Calculated properties

Calculations on Mo2As2P (space group No. 8) with r²SCAN yield a density of 7.268 g/cm³, a mean distance to the nearest neighbour of 2.427 Å, a lattice constant a of 18.13 Å, a lattice constant b of 3.384 Å, a lattice constant c of 5.868 Å and a β of the conventional cell of 108.9 °. Calculations on CdGaAlSe3Te (space group No. 1) with HSE06 yield a density of 4.886 g/cm³, a mean distance to the nearest neighbour of 2.474 Å, a lattice constant a of 5.882 Å, a lattice constant b of 5.976 Å, a lattice constant c of 6.843 Å and a mean distance from the Cd site to its 4 nearest neighbours of 2.706 Å. With r²SCAN, we obtain for Rb3NaS2 (space group No. 115) a density of 2.673 g/cm³, a mean distance to the nearest neighbour of 3.238 Å, a lattice constant a of 5.328 Å, a lattice constant c of 7.516 Å and a mean distance from the Rb site to its first shell of neighbours of 3.525 Å. Calculations on MgMnCu4Al2 (space group No. 123) with r²SCAN (remark: not the ground state) yield a density of 6.021 g/cm³, a mean distance to the nearest neighbour of 2.575 Å, a lattice constant a of 4.260 Å, a lattice constant c of 5.888 Å and a mean distance from the Al site to its first shell of neighbours of 2.698 Å. With HSE06, we obtain for MgHgSn2O6 (space group No. 146) a density of 7.548 g/cm³, a mean distance to the nearest neighbour of 2.069 Å, a lattice constant a of 5.417 Å, a lattice constant c of 14.50 Å and a mean distance from the Hg site to its 6 nearest neighbours of 2.456 Å. Calculations on MnV2B4 (space group No. 71) with GGA-PBEsol yield a density of 5.791 g/cm³, a mean distance to the nearest neighbour of 1.930 Å, a lattice constant a of 2.949 Å, a lattice constant b of 2.984 Å, a lattice constant c of 13.04 Å and a mean distance from the V site to its 7 nearest neighbours of 2.208 Å. Calculations on Hf3Ir5 (space group Pbam) with r²SCAN yield a density of 18.98 g/cm³, a mean distance to the nearest neighbour of 2.731 Å, a lattice constant a of 5.620 Å, a lattice constant b of 11.15 Å, a lattice constant c of 4.179 Å and a mean distance from the Ir site to its first shell of neighbours of 2.876 Å. Calculations on GdCoPb5 (space group No. 123) with GGA-PBEsol yield a density of 11.69 g/cm³, a mean distance to the nearest neighbour of 2.973 Å, a lattice constant a of 4.730 Å, a lattice constant c of 7.946 Å and a mean distance from the Pb site to its first shell of neighbours of 3.272 Å.